Calculations on the reaction [C6H6N]* + HfCp(OMe)3 → OMe* + [C6H6N]Hf(C5H5)(OMe)2 (HfCp(OMe)3 = (cyclopentadienyl)trimethoxohafnium) at a full inhibitor layer of aniline (bound by aniline + OH* → C6H6N* + H2O; 4.2 per nm²) on amorphous HfO2 with 6.7 OH per nm² (1.19 nm² cell) with rev-vdW-DF2//r²SCAN+rVV10 (remark: not checked against measurements; one patch of a glass that a learned potential made) yield a transition-state energy referenced to the reactants at infinite separation of 1.19 eV, a transition-state energy relative to the adsorbed state of 1.78 eV, an adsorbed-product state energy with respect to the isolated reactants of -0.71 eV and a reaction energy including product desorption, relative to the separated reactants of -0.06 eV.

Calculations on the reaction Si2Cl6 → SiCl3* + SiCl3* at a full inhibitor layer of aniline (bound by aniline → C6H6N* + ½ H2; 4.5 per nm²) on bare TiN(100) (1.78 nm² cell) with optB88-vdW//r²SCAN+rVV10 (remark: not checked against measurements; a higher saddle may lie on the way; other bonds change too; the inhibitors move aside, over an unknown barrier) yield a transition-state energy referenced to the reactants at infinite separation of 2.32 eV and a transition-state destabilization by the inhibitor (positive if raised), inhibited minus uninhibited surface at their respective best sites of 4.88 eV.

With rev-vdW-DF2//r²SCAN+rVV10, we obtain for the reaction [C4H9Si]H* + Ru(EtCp)2 → [C4H9Si]Ru(EtCp)* + EtCpH (Ru(EtCp)2 = bis(ethylcyclopentadienyl)ruthenium) at a full inhibitor layer of butylsilane (bound by SiH3(nBu) → SiC4H10* + H2; 6.3 per nm²) on bare Ru(0001) (1.57 nm² cell) (remark: not checked against measurements; from a constrained structure, not a true saddle; the reference layer relaxed to a lower form) a transition-state energy referenced to the reactants at infinite separation of 10.46 eV and a transition-state energy relative to the adsorbed state of 11.09 eV.

With rev-vdW-DF2//r²SCAN+rVV10, we obtain for the reaction [C6H6O3P]* + HfCl4 → Cl* + [C6H6O3P]HfCl3* at a full inhibitor layer of phenylphosphonic acid (bound by PhPO3H2 → PC6H6O3* + ½ H2; 4.7 per nm²) on clean Cu(111) surface (1.48 nm² of surface per supercell) (remark: not checked against measurements; a higher saddle may lie on the way; from a constrained structure, not a true saddle; includes a rearrangement of the surface) a transition-state energy referenced to the reactants at infinite separation of 1.06 eV and a transition-state energy relative to the adsorbed state of 1.38 eV.

With r²SCAN+rVV10, we obtain for the reaction MoCp2H2 → MoH(C5H5)2* + H* (MoCp2H2 = bis(cyclopentadienyl)dihydridomolybdenum) at a full inhibitor layer of butanethiol (bound by BuSH → C4H9S* + ½ H2; 6.1 per nm²), less one molecule per cell, on clean W(110) surface (1.48 nm² of surface per supercell) (remark: not checked against measurements; from a constrained structure, not a true saddle; other bonds change too; the inhibitors move aside, over an unknown barrier; the reference layer relaxed to a lower form; the top may be a constrained point on the way into the layer) a transition-state energy referenced to the reactants at infinite separation of 1.27 eV and a transition-state destabilization by the inhibitor (positive if raised), inhibited minus uninhibited surface at their respective best sites of 6.34 eV.

Calculations on the reaction O-[C3H9Si]* + Ru(EtCp)(NC4H4) → O-Ru(NC4H4)* + [C3H9Si]EtCp (Ru(EtCp)(NC4H4) = (ethylcyclopentadienyl)(pyrrolyl)ruthenium) at a full inhibitor layer of (dimethylamino)trimethylsilane (bound by SiMe3(NMe2) + H* → SiC3H9* + C2H7N; 2.8 per nm²), less one molecule per cell, on amorphous SiO2 with 4.1 OH/nm² (1.45 nm² of surface per supercell) with HSE06-D3(BJ)//r²SCAN+rVV10 (remark: not checked against measurements; a higher saddle may lie on the way; from a constrained structure, not a true saddle; one patch of a glass that a learned potential made; the slab has a lower form) yield a transition-state energy referenced to the reactants at infinite separation of 3.38 eV and a transition-state energy relative to the adsorbed state of 4.17 eV.